DFT results

Zr5AgPb3 in P63/mcm, r2SCAN structure; r2SCAN meta-GGA; ballistic conductance per unit area across the (0001) plane 0.543 ×10¹⁵ S/m²; ballistic conductance per unit area across the (10$\bar{1}$0) plane 0.228 ×10¹⁵ S/m²; ballistic conductance per unit area across the (11$\bar{2}$0) plane 0.229 ×10¹⁵ S/m²; ballistic conductance per unit area across the (10$\bar{1}$1) plane 0.450 ×10¹⁵ S/m²
sinoite (Si$_2$N$_2$O), V$_\text{Si}$ center, charge -1, spin 1/2, about C1 symmetry, nucleus: Si with 2 O at 1.66 to 1.81 Å and 3 N at 1.81 to 2.01 Å, part of the defect, 3.55 Å from the atom with the most spin; r2SCAN on HSE06 geometries (remark: this charge is never the stable one); Voronoi spin population of the atom 0.000 electrons
O vacancy near the amorphous HfO$_2$/amorphous SiO$_2$ interface, 1.2 Å into the amorphous HfO2 from interface 1, total charge 0, reaction: the O vacancy + H2 → 2 H on its cations; HSE06 hybrid DFT (remark: one path at one site in one model; the H2 is bound to the site; may include a change elsewhere in the stack; not checked against measurements); IS energy referenced to the separated reactants, neutral site and gas-phase H$_2$ 0.60 eV; transition-state energy relative to the isolated neutral site and gas-phase H$_2$ 0.75 eV; final-state energy relative to the isolated neutral site and gas-phase H$_2$ -1.24 eV
AlMe2Cl adsorbed on Si(111) with one F on each top Si atom, coverage 0.87 per nm², reacted: AlC2H6FCl (with F from the surface, on Si); HSE06-D3//r2SCAN+rVV10 (remark: not checked against measurements; an idealized termination; counts from the monomer, though the vapour can be largely dimers; other products may be lower); adsorption energy of the reacted state relative to the gas-phase molecule (negative if exothermic) -0.73 eV